Simulation summary

crystal	space group	system	theory	remark	result
Pd2CuIn	P4/mmm, no. 123	Co_Cu, site fraction 1/8	PBEsol	doubtful	density of states within about 0.4 eV of the Fermi level 0.368 states/eV per atom; spin polarisation near the Fermi level -32.02 %
Ir3Zn7	P-1, no. 2	-	PBEsol	-	density of states within about 0.4 eV of the Fermi level 0.312 states/eV per atom
Pd3Pb2Se2	R-3m	Sb substituting for Pb (6-fold site), 1 in 8	rev-vdW-DF2	-	density of states within about 0.4 eV of the Fermi level 0.362 states/eV per atom
Mo3Sb	Pm-3n, no. 223	-	PBEsol	-	density of states within about 0.4 eV of the Fermi level 0.699 states/eV per atom; shear modulus (Hill average) 103.2 GPa; Young's modulus (Hill average) 270.6 GPa; elastic constant C11 414.2 GPa; elastic constant C12 150.5 GPa; elastic constant C44 87.56 GPa